r²SCAN+rVV10 gives K2FeIO6 in Fm-3m a max. atomic moment of 3.85 μ_B, a magnetization of 0.00 T and an energy of the lowest non-ferromagnetic order relative to the ferromagnetic state of -101 meV per magnetic atom.

PBE gives HgMnF6 in R-3 a max. atomic moment of 2.38 μ_B, a magnetization of 0.30 T and an energy of the lowest non-ferromagnetic order relative to the ferromagnetic state of 1 meV per magnetic atom.

r²SCAN+U gives CsCoF4 in Pmma a max. atomic moment of 3.07 μ_B, a magnetization of 0.00 T and an energy of the lowest non-ferromagnetic order relative to the ferromagnetic state of -113 meV per magnetic atom.

r²SCAN predicts that TiCrAs in P-62m has a max. atomic moment of 2.55 μ_B, a magnetization of 0.55 T, a Fermi-level spin polarization magnitude of 51 % and an energy of the lowest non-ferromagnetic order relative to the ferromagnetic state of 39 meV per magnetic atom.

r²SCAN gives La2MnAs2Te in Pmmn a max. atomic moment of 4.07 μ_B, a magnetization of 0.00 T, a Fermi-level spin polarization magnitude of 0.0 % and an energy of the lowest non-ferromagnetic order relative to the ferromagnetic state of -326 meV per magnetic atom.

r²SCAN gives ScMn2Ge2 in I4/mmm a max. atomic moment of 3.30 μ_B, a magnetization of 0.00 T, a Fermi-level spin polarization magnitude of 0.0 % and an energy of the lowest non-ferromagnetic order relative to the ferromagnetic state of -42.9 meV per magnetic atom.

r²SCAN+U predicts that FeS2O7 in C2 has a max. atomic moment of 3.50 μ_B, a magnetization of 0.00 T and an energy of the lowest non-ferromagnetic order relative to the ferromagnetic state of -3 meV per magnetic atom.

r²SCAN+U predicts that Lu3Ni2TaO9 in P21/c has a max. atomic moment of 1.66 μ_B and an energy of the lowest non-ferromagnetic order relative to the ferromagnetic state of -45 meV per magnetic atom.

r²SCAN+U gives Ba5Mo2Tc2O15 in P-3m1 a max. atomic moment of 1.51 μ_B, a magnetization of 0.00 T and an energy of the lowest non-ferromagnetic order relative to the ferromagnetic state of -233.7 meV per magnetic atom.

r²SCAN predicts that TlPbCr3Se6 in C2 has a max. atomic moment of 2.98 μ_B, a magnetization of 0.39 T and an energy of the lowest non-ferromagnetic order relative to the ferromagnetic state of 3 meV per magnetic atom.

r²SCAN+U gives Rb2NiPdF6 in Fm-3m a max. atomic moment of 1.69 μ_B and a magnetization of 0.00 T.

r²SCAN+U gives Co4F11 in P1 a max. atomic moment of 3.10 μ_B, a magnetization of 0.06 T and an energy of the lowest non-ferromagnetic order relative to the ferromagnetic state of -86.9 meV per magnetic atom.

r²SCAN predicts that BaLu2NiO5 in Immm has a max. atomic moment of 1.53 μ_B, a magnetization of 0.00 T and an energy of the lowest non-ferromagnetic order relative to the ferromagnetic state of -91 meV per magnetic atom.

PBE+U predicts that Mn3Fe2O8 in C2/m has a max. atomic moment of 3.52 μ_B, a magnetization of 0.00 T and an energy of the lowest non-ferromagnetic order relative to the ferromagnetic state of -146 meV per magnetic atom.

r²SCAN+U gives NiVO(PO4) in C2/c a max. atomic moment of 1.72 μ_B and a magnetization of 0.53 T.

r²SCAN+rVV10 gives CrO3 in P-1 a max. atomic moment of 0.73 μ_B, a magnetization of 0.00 T and an energy of the lowest non-ferromagnetic order relative to the ferromagnetic state of -20.2 meV per magnetic atom.

r²SCAN gives Y6NiAl2 in Fm-3m (remark: the magnetic order is undecided) a max. atomic moment of 0.09 μ_B, a magnetization of 0.09 T, a Fermi-level spin polarization magnitude of 26 % and an energy of the lowest non-ferromagnetic order relative to the ferromagnetic state of 3 meV per magnetic atom.

r²SCAN+U predicts that Li3Mn4O8 in P2 has a max. atomic moment of 3.37 μ_B, a magnetization of 1.24 T, a Fermi-level spin polarization magnitude of 100 % and an energy of the lowest non-ferromagnetic order relative to the ferromagnetic state of 5.9 meV per magnetic atom.

r²SCAN gives Rb2CuBr6 in C2/c a max. atomic moment of 0.49 μ_B, a magnetization of 0.00 T and an energy of the lowest non-ferromagnetic order relative to the ferromagnetic state of -2 meV per magnetic atom.

Measurements on UNi2 (MgZn2 type, P63/mmc) find a saturation moment per atom of 0.04 μB (4.2 K). r²SCAN gives UNi2 in Fd-3m a max. atomic moment of 1.69 μ_B, a magnetization of 0.00 T, a Fermi-level spin polarization magnitude of 0.0 % and an energy of the lowest non-ferromagnetic order relative to the ferromagnetic state of -10.9 meV per magnetic atom.

r²SCAN+rVV10 predicts that Ca5Cu2O4Cl6 in I4/mmm has a max. atomic moment of 0.50 μ_B, a magnetization of 0.00 T and an energy of the lowest non-ferromagnetic order relative to the ferromagnetic state of -82 meV per magnetic atom.

r²SCAN+rVV10 gives Cr2Te2Cl in Pnma a max. atomic moment of 3.58 μ_B, a magnetization of 0.69 T, a Fermi-level spin polarization magnitude of 100 % and an energy of the lowest non-ferromagnetic order relative to the ferromagnetic state of 12 meV per magnetic atom.

r²SCAN gives CaFe2P4 in I4/mmm a max. atomic moment of 1.06 μ_B, a magnetization of 0.21 T, a Fermi-level spin polarization magnitude of 50 % and an energy of the lowest non-ferromagnetic order relative to the ferromagnetic state of 8 meV per magnetic atom.

As measured, FeS (hexagonal) has an ordered moment of 4 μB (for Fe, neutron diffraction). r²SCAN predicts that FeS in I-4m2 has a max. atomic moment of 3.12 μ_B, a magnetization of 0.00 T and an energy of the lowest non-ferromagnetic order relative to the ferromagnetic state of -263.3 meV per magnetic atom.